First-principles data

| compound | space group | functional | result |
|---|---|---|---|
| ZrSnSe4 | Imm2, orthorhombic | r2SCAN+rVV10 | average Bader volume of Zr 13.4 Å3; average Bader volume of Sn 26.4 Å3; average Bader volume of Se 29.8 Å3 |
| Rb3K(O2)3 | C2/c, monoclinic | r²SCAN | average Rb Bader charge 0.86 e; average K Bader charge 0.86 e; average O Bader charge -0.57 e |
| LaScRuO6 | P312, trigonal | r²SCAN | g(EF) 0.42 per eV per atom |
| LaYIn2 | Fm-3m, cubic | r²SCAN | g(EF) 0.47 per eV per atom |